DFT results

HSE06-D3(BJ)//r2SCAN+rVV10 run on Si(110):H with one Si–H bond per top-layer atom, reaction PH3 → PH2* + H* (opening one of the surface's Si-Si bonds), lateral cell area: 1.25 nm² (remark: r2SCAN+rVV10 missed its lab check on barriers) finished: activation energy from the adsorbed state = 1.80 eV, apparent activation energy relative to the separated reactants = 1.59 eV
r2SCAN+rVV10 run on amorphous hydrogenated silicon carbide (a-SiC:H) containing 42 at.% hydrogen (Si₄₀C₄₄H₆₀ model), one He atom, bottleneck site of one supercell, within a ring formed by 9 Si and 9 C atoms, centred 1.66 Å from the closest atom of the undistorted network, shortest contact He···H = 1.94 Å (remark: the glass is a bond-switching model) finished: hopping distance for the barrier crossing = 4.7 Å, max net atomic shift over the hop (glass atoms only) = 0.3 Å, energy barrier for that single jump from its higher-energy side at coarser settings = 0.45 eV, single-jump E_a from the more stable side (coarser settings) = 0.62 eV
r2SCAN + Boltzmann transport with a constant mean free path run on Ca2Hg [Pnma], r2SCAN structure, axes b < a < c (remark: this method missed its lab check; so anisotropic that a polycrystal's value can lie far from the mean) finished: apparent carrier conc. n_Hall at 295 K (from magnitude of avg. R_H) = 0.721 ×10²² cm⁻³, Hall mobility μ_H at 295 K per nanometer of mean free path = 3.84 cm²/(V s)
HSE06 (partly with r2SCAN force constants) + T-matrix and Boltzmann transport run on alpha-Al₂O₃, C substituting for Al, q = +1, C relaxed off-site, no electron–phonon scattering, defect density 1e20 cm⁻³ (remark: the same calculation in r2SCAN missed its lab check on dopants that give free carriers; the defect's scattering is probably a little low) finished: in-plane (⊥ c) lattice thermal conductivity at 300 K = 28.5 W/mK, κ_ph(300 K) along c = 29.5 W/mK
HSE06 on r2SCAN+rVV10 geometries run on 1L PtSe₂ on 1L SnS₂ with parallel alignment and AbC-AbC stacking order, stacking notation starts at the bottom, capitals mark anions, common in-plane lattice imposed on the layers (remark: not checked against measurements) finished: calculated band gap = 1.01 eV
harmonic transition-state theory on RPBE//rev-vdW-DF2 run on the reaction cyclo[C(CH2CH3)(SiH2)CHCHCHCH]* → (EtCp)* + SiH2* on Si-terminated NiSi2(111) finished: log10 k_fwd (s⁻¹) at 200 °C = 3.3, log10 k_fwd (s⁻¹) at 300 °C = 5.0, log10 k_fwd (s⁻¹) at 400 °C = 6.2, log10(k_rev/s⁻¹) at 300 °C, per site at unit coverages = 0.5
r2SCAN-D4//ωB97X-D3(BJ) run on gaseous Ga(CF3)2, name: bis(trifluoromethyl)gallium (remark: not checked against measurements) finished: IE_v = 8.99 eV, adiabatic ionisation energy = 7.93 eV, vertical electron affinity = 1.97 eV, adiabatic electron affinity = 2.65 eV, anion vertical electron detachment energy (VEDE) = 3.13 eV
PBE0-D3(BJ)//ωB97X-D3(BJ) run on gas-phase dissociative attachment (e + TiCl(NH₂) → NH₂ + TiCl⁻) (remark: not checked against measurements) finished: E_th (thermochemical, 0 K) = 2.95 eV
ωB97M-V/C-PCM//B3LYP-D4 run on H₂O + SiH₂(OH)(SiH₂PH₂) → SiH₂(OH)₂ + SiH₃(PH₂) (in water), purely implicit solvation in pure water, undissociated molecules at 1 M (remark: checked against only a few measurements) finished: Δ_rG(25 °C) = -120.8 kJ/mol
HSE06 (relaxed in HSE06) run on nitrogen-on-oxygen substitutional defect in InGaZnO₄ (amorphous), O site whose first coordination shell was Ga, Ga, Zn and In at 1.88, 1.96, 2.08 and 2.28 Å, respectively (remark: a learned potential made the glass; not checked against measurements, and a related check on crystals missed; the RPA puts such levels lower in energy; one site in one model) finished: (+/-) charge transition level below the CBM = 0.76 eV
PBEsol (partly with r2SCAN force constants) + T-matrix and Boltzmann transport run on wurtzite GaN, Ni substituting for Ga, charge q = 0, 2S = 3, n_def = 1×10²⁰ cm⁻³, T = 300 K, BTE-RTA (remark: the same calculation in r2SCAN missed its lab check; leaves out scattering by the defect's spin or reorientation) finished: phonon frequency at 50% cumulative lattice thermal conductivity = 2.8 THz, phonon mean free path ℓ at which the normalised accumulated κ is 50% = 480 nm
B2GP-PLYP-D3(BJ)//ωB97X-D3(BJ) run on gaseous AlMe3(thf), name: trimethyl(tetrahydrofuran)aluminium (remark: not checked against measurements) finished: IE_v = 8.72 eV, adiabatic ionisation energy = 7.58 eV